Relaxed structures from a DFT study of the gas-phase protolysis MoClF3 + HF → MoF4 + HCl

They can include metastable forms and fragments. Learned potentials proposed many of the starting structures.

The reactants' complex (1 Cl, 4 F, 1 H and 1 Mo atoms, triplet), relaxed in ωB97X-D3(BJ):
7
pbc="F F F"
Mo -0.566 -0.256 0.146
Cl 1.021 0.179 1.717
F -1.406 1.24 -0.525
F -1.874 -0.961 1.262
F -0.187 -1.692 -0.944
F 1.182 0.658 -1.159
H 1.829 0.832 -0.497
